{"formula": "Pt5SnSb", "sg": "P4/mmm, no. 123", "xc": "PBEsol", "volume [Å³ per atom]": 17}
{"formula": "zirconium diselenide", "sg": "R-3m, no. 166", "xc": "PET-OMat-S+D3(BJ) (machine-learned potential)", "volume [Å³ per atom]": 25}
{"formula": "CuMnCl3I", "sg": "P1", "xc": "PBEsol", "largest spin moment on one atom [μB]": 3.567}
{"formula": "InNbO4", "sg": "P2/c", "case": "-1% biaxial strain in the (001) plane", "xc": "PBEsol", "calculated smallest direct gap [eV]": 3.446}
{"formula": "CaPbTl2Se2Br2", "sg": "R3m, no. 160", "case": "+3.6% shear strain between [0001] and [11-20]", "xc": "r²SCAN+rVV10", "remark": "doubtful", "mean electron mass [electron masses]": 0.52}
{"formula": "LiTaS3", "sg": "Pnma, no. 62", "case": "+3% biaxial strain in the (010) plane, other dimensions held", "xc": "PET-OMAD-S (machine-learned potential)", "remark": "doubtful: the cell's symmetry or starting geometry may have kept it from a lower structure", "energy relative to the unstrained cell [meV/atom]": 24.58, "mean in-plane stress, positive in tension [GPa]": -0.465}
{"formula": "C22H12Se2", "sg": "P1, no. 1", "xc": "r²SCAN+D3(BJ)", "remark": "doubtful: the cell isn't fully relaxed", "mean electron mass [electron masses]": 2.34}
{"formula": "MoCr4Al", "sg": "F-43m, no. 216", "case": "+1.5% uniaxial strain along [110]", "xc": "MS1", "volume [Å³ per atom]": 13}
{"formula": "Ru2Ir3Co", "sg": "Amm2", "xc": "LDA", "remark": "doubtful: it includes the strain energy of another functional's geometry", "energy of formation [eV per atom]": 0.0}
{"formula": "NiSiP2", "sg": "P-4m2, no. 115", "case": "-0.5% biaxial strain in the (001) plane", "xc": "HSE06", "calculated band gap [eV]": 0.0}
{"formula": "C2H4P4", "sg": "Cc, no. 9", "case": "at 1.5 GPa", "xc": "HSE06+D3", "lowest optical phonon at the zone centre (negative if imaginary) [cm⁻¹]": 11.95}
{"formula": "9R perovskite barium metasilicate", "case": "+0.75% biaxial strain in the (0001) plane", "xc": "r²SCAN", "mean electron mass [electron masses]": 0.41}